## IrO₈S₂ [C2/m]
r²SCAN+rVV10 shifted to the HSE06 gap results
refractive index n_b at 589 nm: 1.74
RI (589 nm, ⊥ bc plane): 2.20
c-axis refractive index at 589 nm: 2.76

## monoclinic lanthanum tantalate [P2₁/c]
r²SCAN shifted to the HSE06 gap results
589 nm refractive index along an indicatrix axis inclined at 18° to a: 2.12
refractive index at 589 nm at 29° to the c axis: 2.14
refractive index n_b at 589 nm: 2.15

## I₆MgPa [C2/m]
r²SCAN+rVV10 shifted to the HSE06 gap results
refractive index n_b at 589 nm: 2.03
refractive index at 589 nm at 53° to the c axis: 2.09
589 nm refractive index along an indicatrix axis inclined at 34° to a: 2.11

## thiodithiazyl dichloride (N₂S₃Cl₂) [P2₁]
r²SCAN+rVV10 shifted to the HSE06 gap results
589 nm refractive index along an indicatrix axis inclined at 39° to a: 2.44
refractive index n_b at 589 nm: 2.51
refractive index at 589 nm at 25° to the c axis: 2.86

## MnO₆TeTi [P3̄1c]
r²SCAN+U shifted to the HSE06 gap results
ordinary refractive index at 589 nm: 2.20
c-axis refractive index at 589 nm: 2.04

## Ba2AgGaS4 [P21/c]
r²SCAN+rVV10 shifted to the HSE06 gap results
refractive index n_b at 589 nm: 2.40
refractive index n for 589 nm light polarised almost normal to the a–b plane: 2.45
589 nm refractive index along an indicatrix axis inclined at 3° to a: 2.49

## CuMnTe₃Y [Cmcm]
r²SCAN+rVV10 shifted to the HSE06 gap results
RI at 589 nm (along a): 3.32
refractive index n_b at 589 nm: 3.59
c-axis refractive index at 589 nm: 4.13

## C₇H₆Cl₂OS [P2₁2₁2₁]
r²SCAN+rVV10 shifted to the HSE06 gap results
RI at 589 nm (along a): 1.77
refractive index n_b at 589 nm: 1.82
c-axis refractive index at 589 nm: 1.91

## Cs2USb2S6 [C2/m]
r²SCAN+rVV10 shifted to the HSE06 gap results
RI (589 nm, ⊥ bc plane): 2.48
refractive index n_b at 589 nm: 3.12
c-axis refractive index at 589 nm: 3.34

## Na2Be2Si3O9 [Pnma]
r²SCAN shifted to the HSE06 gap results
RI at 589 nm (along a): 1.53
refractive index n_b at 589 nm: 1.55
c-axis refractive index at 589 nm: 1.53

## Co3Mn3Sn2O16 [Cm]
r²SCAN+U shifted to the HSE06 gap results
refractive index at 589 nm at 15° to the c axis: 2.50
589 nm refractive index along an indicatrix axis inclined at 16° to a: 2.81
refractive index n_b at 589 nm: 2.81

## C₈H₁₀N₄O₅ [P1̄]
r²SCAN+rVV10 shifted to the HSE06 gap results
real part of the refractive index at 589 nm with the electric field 42° off the b axis: 1.56
589 nm refractive index along an indicatrix axis inclined at 33° to a: 1.77
refractive index n for 589 nm light polarised almost normal to the a–b plane: 1.89

## As₂Ba₆Br₃N [C2/m]
r²SCAN+rVV10 shifted to the HSE06 gap results
RI (λ = 589 nm, ⊥ ab plane): 2.59
refractive index n_b at 589 nm: 2.76
RI at 589 nm (along a): 2.81

## CdCs₂MgP₂ [P4̄m2]
r²SCAN+rVV10 shifted to the HSE06 gap results
ordinary refractive index at 589 nm: 3.01
c-axis refractive index at 589 nm: 2.85

## Ag₂IO₆Y [R3̄]
r²SCAN shifted to the HSE06 gap results
ordinary refractive index at 589 nm: 2.07
c-axis refractive index at 589 nm: 2.03

## Ba₂MnTe₅Zr [Cmc2₁]
r²SCAN+rVV10 shifted to the HSE06 gap results
RI at 589 nm (along a): 3.38
refractive index n_b at 589 nm: 3.91
c-axis refractive index at 589 nm: 3.56

## Ag₅AsCl₂Se₄ [Amm2]
r²SCAN+rVV10 shifted to the HSE06 gap results
RI at 589 nm (along a): 3.82
refractive index n_b at 589 nm: 3.29
c-axis refractive index at 589 nm: 3.49

## Ac₃HoK₄S₈ [R3̄m]
r²SCAN+rVV10 shifted to the HSE06 gap results
ordinary refractive index at 589 nm: 2.22
c-axis refractive index at 589 nm: 2.10

## SnP2Se6 [R3]
r²SCAN+rVV10 shifted to the HSE06 gap results
ordinary refractive index at 589 nm: 3.55
c-axis refractive index at 589 nm: 3.09

## B₄LuO₁₂Sc₃ [P1̄]
r²SCAN shifted to the HSE06 gap results
real part of the refractive index at 589 nm with the electric field 30° off the b axis: 1.78
589 nm refractive index along an indicatrix axis inclined at 7° to a: 1.85
refractive index at 589 nm at 45° to the c axis: 1.85

## C₁₈H₃₂CuN₂O₁₆ [P1̄]
r²SCAN+rVV10 shifted to the HSE06 gap results
589 nm refractive index along an indicatrix axis inclined at 5° to a: 1.47
real part of the refractive index at 589 nm with the electric field 26° off the b axis: 1.67
refractive index at 589 nm at 51° to the c axis: 1.73

## BBiO₁₂S₃ [C2/c]
r²SCAN shifted to the HSE06 gap with spin–orbit coupling results
refractive index n_b at 589 nm: 1.71
refractive index n for 589 nm light polarised nearly normal to the b–c plane: 1.72
refractive index at 589 nm at 4° to the c axis: 1.75

## IMgO₆Tl [P312]
r²SCAN shifted to the HSE06 gap results
ordinary refractive index at 589 nm: 2.17
c-axis refractive index at 589 nm: 2.25

## zinc ultraphosphate (ZnP₄O₁₁) [P1̄]
r²SCAN shifted to the HSE06 gap results
real part of the refractive index at 589 nm with the electric field 33° off the b axis: 1.59
refractive index at 589 nm at 24° to the c axis: 1.60
589 nm refractive index along an indicatrix axis inclined at 59° to a: 1.61